First-principles data

| Crystal | Symmetry | System | Theory | Remark | Result |
|---|---|---|---|---|---|
| bare (100)-oriented silicon surface with asymmetric dimers in a primitive (2×2) pattern | - | surface Si atom (bonded to 3 Si, and to N of the adsorbate; 0.4 Å below the adsorbate-free surface's top heavy atom; one of 2 alike) beside intact adsorbed SiH2(NMe2)2, surface coverage 0.85 nm⁻² | r2SCAN on r2SCAN+rVV10 geometries | partly dissociated, with a bond stretched by over 18% | Bader effective charge of silicon in the ground state 0.41 e; Bader charge of Si with the core hole (hole charge included) -0.53 e |
| titanium disilicide (TiSi2) | Fddd | point defect Ti_Si, a < b < c axis setting | LAK + defect scattering theory | not checked against measurements | direction-averaged residual resistivity per atomic percent in the dilute limit 25.6 μΩ cm per at.% |
| monoclinic hafnia | - | point defect N_O, O site in a shell of 3 Hf, mean radius 2.08 Å, charge states +3 and +2 with net moments of 0 μB and 1 μB respectively, the +2 state being metastable | r2SCAN | one charge is never the lowest (negative U); a lower electronic state was found; the carrier changes its orbital on the way; one vibration describes it poorly; the host also self-traps holes; such barriers missed their lab check, and real ones can be far lower | height of the crossing point above the initial-state minimum in the configuration coordinate diagram, hole capture at q = +2 0.29 eV |
| (101) facet of anatase TiO2, fluorinated with 10.3 F per nm² | - | reaction Ti(hfac)* + F* + Hhfac(g) → Ti(hfac)2* + HF(g) at a top Ti atom (originally bonded to 4 O and 2 F), 1.16 nm² slab cell | r2SCAN+rVV10 | not checked against measurements; a state may be metastable; crowded by its periodic images | energy change on ligand uptake 0.97 eV |
| alpha-quartz silica | P3_221 | (C_Si + Mg_Si) complex, charge -1, spin 1/2, about C1 symmetry, nucleus: Si with 4 O at 1.60 to 1.66 Å, 1.66 Å from the atom with the most spin | PBEsol on HSE06 geometries | the isotropic part lacks core polarization | isotropic ²⁹Si hyperfine parameter A_iso 35.2 MHz; A_dip(²⁹Si) (A∥ = A_iso + 2A_dip) -0.68 MHz |
| shorted FeCAP made of (111)-oriented Pca21 Hf0.5Zr0.5O2 and (0001)-oriented, molybdenum-terminated MoN electrodes | - | 6 cation planes thick, ordered alloy, NiAs-type MoN strained to fit the film, abrupt single-domain model, polarization counted from cubic fluorite, planes counted from the interface that the polarization points away from | r2SCAN+rVV10 | not checked against measurements; the electrode is strained by up to 5.4% | DOS(E_F) of cation plane 1 0.053 per eV per cation; DOS(E_F) of cation plane 2 0.0031 per eV per cation; DOS(E_F) of cation plane 3 0.00019 per eV per cation; DOS(E_F) of cation plane 4 0.00038 per eV per cation; DOS(E_F) of cation plane 5 0.0091 per eV per cation; DOS(E_F) of cation plane 6 0.16 per eV per cation |
| bare Cu(111) | - | reaction Ru(tmm)(CO)3 → Ru(tmm)(CO)2* + CO* (Ru(tmm)(CO)3 = tricarbonyl(trimethylenemethane)ruthenium) at a full inhibitor layer of methanesulfonic acid (bound by MeSO3H → CH3SO3* + ½ H2; 5.4 per nm²), 1.48 nm² cell | rev-vdW-DF2//r2SCAN+rVV10 | not checked against measurements; a higher saddle may lie on the way; a surface atom is drawn up, over an unknown barrier; an unconfirmed saddle; the inhibitors move aside, over an unknown barrier; the reference layer relaxed to a lower form | apparent barrier (transition state vs. separated reactants) 1.58 eV; activation barrier from the adsorbed state 2.00 eV; transition-state energy difference between the inhibited and uninhibited surfaces (inhibited − uninhibited, each at its best site) 1.65 eV |
| HI-adsorbed hydroxylated α-Al2O3 (0001) surface, 15.3 bridging OH groups/nm² | - | coverage 0.73 per nm², reacted: split into I (unbound) and H (on O), 1 I-H bond opened | r2SCAN+rVV10 | not checked against measurements; other products may be lower | reaction energy for chemisorption from the gas, with reaction at the surface (negative = exothermic) -1.24 eV |